Calculated properties

Calculations on the (101) surface plane of Bi2GaIn [I-42d] (terminated by a half-occupied layer of Bi, with In beneath) with r2SCAN+rVV10 yield a surface energy of 0.54 J/m².
Calculations on a chemically disordered alloy of Ti0.762Sn0.238O2 [P42/mnm] with DFT-r2SCAN yield a mixing energy of 19.4 meV/atom, an interaction parameter of 0.321 eV per shared site, a density of 4.94 g/cm³ and a volume above Vegard's law of 0.5 %.
Calculations on Mg on the La site in AgLaSSe2Sr [Cmcm] with r2SCAN+rVV10 with HSE06 band edges (remark: further charges may be stable) yield a unpaired electrons (charge 0) of 1 and a unpaired electrons (charge -1) of 0.00.
Calculations on the (101) surface plane of Ba4Cl2N4W [P21/m] (terminated by Cl (out of BaCl), with a half-occupied layer of Ba, Ba (out of BaCl) and BaN2Cl beneath) with r2SCAN+rVV10 yield a surface energy of 0.58 J/m².